First-principles data

We ran r2SCAN meta-GGA on DyRuSi<sub>3</sub> in I4mm, #107 and found that its magnetic moment is 0.97 μB/atom.

We ran DFT (PBEsol) on Zn3CdAs4P4 in P1 and found that its hole mass (harmonic mean over directions) is 0.211 m_e, its shear modulus (Hill average) is 31.82 GPa, its Young's modulus (Hill average) is 80.20 GPa, its highest zone-centre vibration of the computed cell is 376.4 cm⁻¹, its energy of mixing from CdAsP and ZnAsP in the I212121 structure is 5.389 meV/atom and its Poisson's ratio (Hill average) is 0.260.

When TiVTa<sub>2</sub>O<sub>8</sub> in Imm2, #44 is calculated with DFT (PBEsol), the volume is 11.0 Å³/atom.

When AgYTe<sub>2</sub> in R3m, #160 is calculated with r2SCAN meta-GGA, the electron effective mass is 2.13 m_e.

We ran revTPSS on LaPtGe in I4<sub>1</sub>md, #109 and found that its density of states within about 0.2 eV of the Fermi level is 0.636 states/eV per atom.

When Hf<sub>2</sub>Ta<sub>3</sub>VC<sub>6</sub> in P-3m1, #164 is calculated with MS1, the theoretical band gap is 0.00 eV.

We ran HSE06 hybrid DFT on TiSi2-type RuAl<sub>2</sub> (+1.5% strain along the [010] axis, no transverse cell relaxation) and found that its lowest optical phonon at the zone centre (negative if imaginary) is 133.5 cm⁻¹.

When TaNbCu3Al3 in P4mm, no. 99 ((001)-plane biaxial strain: +3%) is calculated with PET-OMAD-S (machine-learned potential), the energy relative to the unstrained cell is 16.42 meV/atom and the mean in-plane stress, positive in tension is 5.557 GPa.

We ran PET-MAD-S 1.6 (machine-learned potential) on AgCu<sub>2</sub>Sn in Ama2, #40 and found that its shear modulus (Hill average) is 29.81 GPa, its Young's modulus (Hill average) is 81.39 GPa, its Poisson's ratio (Hill average) is 0.365, its longitudinal speed of sound in a polycrystal is 3.885 km/s, its transverse speed of sound in a polycrystal is 1.791 km/s and its elastic Debye temperature is 239.4 K.

We ran r2SCAN+D4 on Si<sub>2</sub>CN<sub>4</sub> in Aea2, #41 ((001) in-plane biaxial strain of +1%, no out-of-plane cell relaxation) and found that its lowest optical phonon at the zone centre (negative if imaginary) is 115.4 cm⁻¹, its mean electronic relative permittivity is 3.352 and its long-wavelength refractive index (mean over directions) is 1.831.

We ran HSEsol on trirutile zinc tantalate and found that its theoretical smallest direct gap is 4.360 eV. In experiments on ZnTa2O6 (Pbcn), the band gap is 4.36 eV.

We ran DFT-LDA on Cs<sub>3</sub>SbS<sub>3</sub> in R3m, #160 and found that its theoretical smallest direct gap is 2.477 eV.

When ordered Sn<sub>0.4</sub>Ge<sub>0.6</sub>S<sub>0.4</sub>Te<sub>0.6</sub> in Cm, #8 (ε_[100] = -1%, uniaxial) is calculated with DFT (PBEsol), the volume is 25.1 Å³/atom.

When Ti<sub>2</sub>Ag<sub>4</sub>Ni<sub>2</sub>B in I4/mmm, #139 is calculated with DFT (PBEsol), the formation energy is 0.23 eV/atom.

We ran r2SCAN meta-GGA on CaAl<sub>2</sub>Se<sub>3</sub>S in Ccc2, #37 and found that its static dielectric constant is 13.3.

When VAg in P4/nmm, #129 (at p = 16 GPa) is calculated with DFT (PBEsol), the volume is 13.8 Å³/atom.

When CaIn<sub>2</sub>SnO<sub>6</sub> in R3, #146 is calculated with r2SCAN meta-GGA, the lowest optical phonon at the zone centre (negative if imaginary) is 135.3 cm⁻¹.

When potassium hexafluoroarsenate(V) in R-3, #148 (ε_[0001] = +3%, uniaxial) is calculated with HSE06+BSE, the binding energy of the lowest direct exciton is 3.644 eV, the energy of the lowest bright exciton is 5.706 eV and the refractive index at 589 nm with excitons is 1.471.

We ran HSE06+D3(BJ) on ZrSnPtS<sub>6</sub> in P3m1, #156 and found that its elastic constant C33 is 44.86 GPa, its elastic constant C44 is 18.91 GPa and its Poisson's ratio (Hill average) is 0.223.

We ran r2SCAN+rVV10+SOC on Hf3Pt2SSe9 in P3m1 and found that its volume is 23.6 Å³/atom.

We ran DFT (PBEsol) on ordered Sc<sub>0.5</sub>Ga<sub>0.5</sub>N in R-3m, #166 and found that its lowest optical phonon at the zone centre (negative if imaginary) is 137.0 cm⁻¹, its mean lattice thermal conductivity at 300 K is 10.77 W/(m K), its lattice thermal conductivity across the c axis at 300 K is 11.49 W/(m K), its lattice thermal conductivity along the c axis at 300 K is 9.319 W/(m K) and its mean lattice thermal conductivity at 300 K with a single isotope of each element is 10.83 W/(m K).

We ran HSE06 hybrid DFT on caesium tin bromide in I4/mcm, #140 (remark: without LO-TO splitting) and found that its highest zone-center phonon is 150 cm-1.

When Zr<sub>2</sub>PdNiCu<sub>2</sub>In<sub>2</sub> in P-4m2, #115 is calculated with MACE-MPA-0 (machine-learned potential), the volume is 16.9 Å³/atom.

When Mg<sub>2</sub>Zn<sub>5</sub>Te<sub>7</sub> in R3m, #160 is calculated with SOGGA, the formation energy is -0.44 eV/atom.

We ran vdW-DF2 on antimony monohydride in Ama2, #40 (remark: doubtful: it relaxed to a cell whose proportions differ from the given one's by over 8%; without LO-TO splitting) and found that its highest zone-center phonon is 1774 cm-1.

We ran PBEsol+D3 on LiInO2 in R-3m and found that its shear modulus (Hill average) is 54.77 GPa, its Young's modulus (Hill average) is 139.6 GPa, its elastic constant C11 is 243.7 GPa, its elastic constant C12 is 85.75 GPa and its elastic constant C13 is 44.06 GPa.

We ran r2SCAN+SOC on LiRuF6 in R-3 and found that its theoretical band gap is 1.83 eV.

We ran HISS on AgCuF6 in R-3 (-1.2% biaxial strain in the (11-20) plane) and found that its lowest optical phonon at the zone centre (negative if imaginary) is 131.3 cm⁻¹.

We ran r2SCAN+rVV10 on NbTeS<sub>4</sub> in C2/m, #12 and found that its density of states within about 0.4 eV of the Fermi level is 0.489 states/eV per atom.

We ran HSE06 hybrid DFT on WS3 in P4/nmm (remark: doubtful: it relaxed to a cell whose proportions differ from the given one's by over 8%) and found that its volume is 32.5 Å³/atom.

We ran HSE06 hybrid DFT on TiRh2Si in Fmmm and found that its density of states within about 0.4 eV of the Fermi level is 0.184 states/eV per atom.

We ran rSCAN on AuInGa<sub>2</sub> in P4/mmm, #123 (lattice fixed to that of AuInSn<sub>2</sub>) and found that its density of states within about 0.2 eV of the Fermi level is 0.451 states/eV per atom.